When magnesium and germanium co-doped GaN, hexagonal BN-like polymorph with planarity enforced, 25% and 25% of cation sites respectively (stress-free, one quasi-random Ga24Mg12Ge12N48 cell) is calculated with r²SCAN+rVV10 (remark: not checked against measurements), the a lattice parameter is 3.363 Å and the unit-cell edge c is 4.523 Å.

We ran r²SCAN ΔSCF on In on Cd's site next to P on Te's site in zinc-blende CdTe [F-43m] (charge 0, atom: In with 1 P at 2.51 Å and 3 Te at 2.87 Å, part of the defect) (remark: such values missed their lab check, which had only other elements) and found that its In 3d core-level shift with respect to In_Cd in the +1 charge state is -0.53 eV, its initial-state contribution to the In 3d core-level shift relative to substitutional In on the Cd site in charge state +1 is -0.55 eV and its In 3d XPS shift due to final-state effects (referenced to indium substituting for cadmium in the +1 charge state) is 0.02 eV.

We ran r2SCAN on a Ga atom (bonded to 4 O; 3.53 Å from the defect) at an O vacancy (charge 0; the missing O was bonded to 2 In and 1 Ga; nearest metals In at 1.4 Å, Ga at 1.8 Å, In at 2.9 Å, In at 3.3 Å and Zn at 3.5 Å) in a-In–Ga–Zn–O with cation ratio In:Ga:Zn = 3:1:1 (remark: such values missed their lab check; a learned potential made the glass; includes a lasting rearrangement of the glass) and found that its C_Q(⁷¹Ga) is -14.9 MHz and its EFG asymmetry parameter η is 0.45.

When the reaction O-Fe(iPr-amd)* + H2O + H2O → O-Fe(OH)* + HiPr-amd + H2O (co-reactant's ligand exchange; following O-H* + Fe(iPr-amd)2 → O-Fe(iPr-amd)* + HiPr-amd; the grafted Fe is bonded to one O and one OH of the surface; iPr-amd = N,N'-diisopropylacetamidinato) on α-cristobalite SiO$_2$(101) surface with a single-silanol density of 4.9 nm⁻² (1.63 nm² cell) is calculated with RPBE//r²SCAN+rVV10 (remark: not checked against measurements), the adsorption energy of both molecules together, before reaction, negative if bound is -0.60 eV, the E$_{rxn}$ (separated products vs. separated reactants) is -0.26 eV, the energy of reaction from isolated reactants to isolated products, at the best site identified is -0.37 eV, the reaction energy ΔE, separated reactants → adsorbed products (before desorption) is -0.74 eV and the total desorption energy of the two gaseous products is 0.48 eV.

We ran PBEsol on HSE06 geometries on Al on Ga's site next to Be on Ga's site in beta-Ga2O3 [C2/m] (charge +1, spin 1, on the Ga site with 4 O at a mean 1.84 Å and the Ga site with 6 O at a mean 2.00 Å, about C1 symmetry, nucleus: Ga with 6 O at 1.92 to 2.16 Å, 2.16 Å from the atom with the most spin) and found that its ⁶⁹Ga quadrupole coupling constant is 22.4 MHz and its spin density integrated over the atom's Voronoi cell is -0.006 electrons.

We ran r2SCAN on Hf on W's site in W2N [I41/amd] (remark: not checked against measurements; the host's order may not be its lowest; the ideal crystal is unstable in this method) and found that its Hf impurity formation energy, referenced to bulk Hf and bulk W is -2.31 eV.

When an O vacancy holding one H (charge 0; as H on metal; the missing O was bonded to 2 Ga and 1 Zn; nearest metals Ga at 1.8 Å, Ga at 1.8 Å, Zn at 1.9 Å, Zn at 3.3 Å and Zn at 3.4 Å) in non-crystalline Ga-Zn oxide of metal composition Ga:Zn = 1:5 is calculated with HSE06 on r²SCAN geometries (remark: not checked against measurements; a learned potential made the glass; it may ionize in a larger cell; this form is never the stable one in HSE06), the second-moment width √M$_2$ of the full In, Ga and H ESR hyperfine envelope is 122.8 mT, the rms width of the whole ESR spectrum from In, Ga and H hyperfine coupling with the dominant nucleus omitted is 2.6 mT and the unpaired-spin participation ratio relative to the cell size (about 150 atoms) is 0.027.

When decohesion at a (111) layer of palladium atoms substituting for iridium in Ir [No. 225] (3.91 Pd per nm² or 1 per 4 primitive cells of the plane, neutral cell, cut between atomic planes 2.22 Å apart) is calculated with RPBE on rescaled r²SCAN geometries (remark: not checked against measurements), the relaxed W$_{sep}$ (total for the two surfaces) is 3.82 J/m^2.

When the gas-phase silylation Ir(acac)(CO)2 + Si2Cl6 → Ir(SiCl3)(CO)2 + SiCl3OC(CH3)(CHC(CH3)(O)) (acac: acetylacetonate) is calculated with PW6B95-D3(BJ)//ωB97X-D3(BJ) (remark: not checked against measurements; part of the path wasn't followed, so the barrier may be higher), the H(TS) − H(separated reactants) at 298 K on the singlet (S = 0) surface is 114.8 kJ mol⁻¹.

When La diffusion via vacancies in Os [No. 194] (on Os's site, paired with a vacancy of Os) is calculated with PBEsol on r²SCAN geometries (remark: the same calculation in r2SCAN missed its lab check on differences between solutes; may not be converged with the cell's size), the diffusion activation energy at the equilibrium vacancy concentration is 4.99 eV and the Q at fixed vacancy concentration is 1.51 eV.

When the gas-phase ligand exchange HfI4 + In(CH3)3 → Hf(CH3)I3 + In(CH3)2I is calculated with ωB97M-V//ωB97X-D3(BJ) (remark: not checked against measurements), the enthalpy change at 298 K from the separated reactants to the singlet activated complex of step 1 of 2 is -20.2 kJ mol⁻¹.

When the ligand-exchange pathway from ZrF$_4$ + SiH$_2$I$_2$ to ZrF$_3$I + SiH$_2$FI in the gas phase is calculated with PBE0-D3(BJ)//ωB97X-D3(BJ) (remark: not checked against measurements), the H(TS) − H(separated reactants) at 298 K on the singlet (S = 0) surface is 37.2 kJ mol⁻¹.

We ran rev-vdW-DF2//r²SCAN+rVV10 on the reaction Al(NH2)* + F* + NH3(g) → Al(NH2)2* + HF(g) at the added Al atom (originally bonded to 5 F) on α-AlF$_3$(01-12) + 1 AlF$_3$ (1.92 nm² cell) (remark: not checked against measurements) and found that its reaction energy of the ligand's uptake is 0.38 eV.

We ran HSE06 on r²SCAN geometries on copper on the silicon sublattice at the Si core of a basal 90° Shockley partial in SiC [No. 186] (4H polytype, Burgers vector 1/3⟨1-100⟩, line along ⟨11-20⟩, glide plane (0001), core structure: glide set, with the single-period reconstruction, one defect per 12.3 Å of line) (remark: the same calculation in r2SCAN missed its lab check in Si) and found that its binding energy to the dislocation (positive = attractive) at a Fermi level 0.76 eV above the VBM is 3.60 eV and its binding energy to the dislocation (positive = attractive) at a Fermi level 2.61 eV above the VBM is 2.19 eV.

We ran r²SCAN+rVV10//rev-vdW-DF2 on the reaction Ni(CH2CHCH2)2* → Ni(CH2CHCH2)* + CH2CHCH2* on Ni-terminated δ-Ni2Si(100) (axes b < a < c) precovered with 7.6 H per nm² (1.05 nm² cell) (remark: the same calculation in rev-vdW-DF2 missed its lab check on clean surfaces' barriers) and found that its activation barrier relative to the adsorbed reactant is 0.06 eV and its energy of the activated complex relative to the reactant in the gas phase is -2.54 eV.

We ran ωB97M-V/SMD//B3LYP-D4 on the aqueous Si-H bond oxidation of SiH$_3$-H by H$_2$O$_2$ (with HF) (3 further explicit waters, etchant at 1 mol/L, its parts already together, one-step oxidation) (remark: this method missed its lab check) and found that its effective activation Gibbs energy at 25 °C (maximum rise above the lowest preceding minimum, reactants included) is 139.8 kJ mol⁻¹ and its log10 k (Eyring, per bond, k in s⁻¹, 25 °C, 1 M preassociated etchant) is -11.7.

We ran PBEsol on substitutional Cu_Si at the coincidence boundary between B20 CoSi (001) and TaN (0001) in the WC structure with Ta termination (one solute atom per 1.54 nm², matched at 8:21 surface cells, rotated by 0°, TaN strained by -0.5% and -1.5%) (remark: the same calculation in r2SCAN missed its lab check; an idealized interface, with no sites tried inside the TaN; the interface was relaxed in a higher electronic state; the conductor would break within itself first) and found that its Rice-Wang embrittlement energy per solute atom, signed negative for embrittlers and positive for cohesion enhancers, solute ending up on the CoSi fracture surface is 0.73 eV.

When an F atom (bonded to Si and Ti of the surface) of reacted SF4 (split into S (on Si and Ti), 3 × F (on Ti) and F (on Si and Ti)) on TiSi$_2$(001) (Strukturbericht C54, clean surface) (coverage 0.64 per nm²) is calculated with r²SCAN ΔSCF on r²SCAN+rVV10 geometries (remark: not checked against measurements; the thin slab distorts; the surface is metastable, as it has a lower form; other products may be lower), the ΔE$_B$(F 1s) + Φ(adsorbate-free surface), relative to the average over 4 F bonded to S in gaseous SF$_4$ is -5.02 eV, the initial-state part of the F 1s shift (relative to F bonded to S in gaseous SF4, a mean over 4 such atoms, after adding the adsorbate-free surface's work function) is -1.75 eV and the final-state (screening) part of the F 1s shift (relative to F bonded to S in gaseous SF4, a mean over 4 such atoms, after adding the adsorbate-free surface's work function) is -3.27 eV.

When an O atom (bonded to 4 In; 3.58 Å from the defect) at an O vacancy holding one H (charge -1; as H on metal; the missing O was bonded to 4 In; nearest metals In at 1.8 Å, In at 2.1 Å, In at 2.5 Å, In at 2.5 Å and Ga at 3.4 Å) in a-In–Ga–Zn–O with cation ratio In:Ga:Zn = 4:1:1 is calculated with HSE06 on r²SCAN geometries (remark: such values missed their lab check; a learned potential made the glass; it may ionize in a larger cell; metals trap two of the electrons, and in HSE06 such forms are almost never as stable as charge +1), the ¹⁷O quadrupolar coupling constant C_Q is 2.11 MHz.

When C interstitial migration in Ti$_2$AlN [No. 194] (at rest C takes a site of N and pushes that atom out, in the fastest direction, within the (001) plane, under 1 bar each of CH4 and H2, as if the solution stayed dilute and no compound formed) is calculated with RPBE + harmonic transition-state theory on rescaled r²SCAN geometries and vibrations (remark: not checked against measurements; the lowest interstitial has a host atom off its site, which may take a high barrier to reach; in the undisturbed crystal it would dissolve less, bind to vacancies more strongly and perhaps move faster; reaching this path from the most stable site may cost more; beyond the dilute limit, so only a formal value), the base-10 logarithm of the permeability in atoms per meter per second at 800 °C is 12.1.

When Fe diffusion via vacancies in Ta$_2$N [No. 162] (on Ta's site, paired with a vacancy of Ta) is calculated with RPBE on r²SCAN geometries (remark: the same calculation in r2SCAN missed its lab check), the Q at fixed vacancy concentration is 2.73 eV.

We ran r²SCAN-D4/SMD//B3LYP-D4 on the aqueous cleavage of the Sc-N bond of ScCl$_2$(H$_2$O)-NHSc(OH)$_2$(H$_2$O) (a cluster model of ScN) by H$_2$O$_2$ (keeping its O-O bond) (3 further explicit waters, etchant at 1 mol/L, a path on which the metal first binds the new group) (remark: this method missed its lab check; in ωB97M-V/SMD it lies below a neighboring minimum, so is no barrier from that side; includes the metal's uptake of water; the metal may hold too few waters; forms with a further bridge, which can be much lower, were left out) and found that its free energy of the hydrogen-transfer transition state TS2 with respect to the isolated reactants at 25 °C is -104.8 kJ mol⁻¹.

When the F-43m phase of AlAs with Ge-for-Al substitution at 6.25% of the Al positions (doping level 1.4×10²¹ cm⁻³) (periodic array of neutral dopants, at the undoped r2SCAN lattice, no spin-orbit coupling) is calculated with HSE06 on r²SCAN geometries (remark: not checked against measurements; other states lie between the host-like edges), the calculated energy gap change due to doping, between the band edges of host character is -0.011 eV and the calculated gap between occupied and unoccupied bands of the doped supercell at the sampled k-points is 0.112 eV.

We ran r²SCAN ΔSCF on r²SCAN+rVV10 geometries on a Si atom (in Br3Si; bonded to 3 Br, and to 2 O of the surface) of reacted SiBr4 (split into Br3Si (on Hf and O) and Br (on Hf)) on hydroxylated monoclinic HfO$_2$(-111) surface (2.3 terminal OH/nm², 2.3 bridging OH/nm²) (coverage 0.76 per nm²) (remark: not checked against measurements; other products may be lower) and found that its shift in Si 2p3/2 core ionisation energy relative to silicon attached to 4 Br in SiBr$_4$ gas is -1.51 eV, its initial-state contribution to the Si 2p3/2 core-level shift relative to Si bonded to 4 Br in gas-phase SiBr$_4$ is -0.50 eV and its final-state component ΔE$_{final}$ of the Si 2p3/2 shift from Si bonded to 4 Br in SiBr$_4$ gas is -1.01 eV.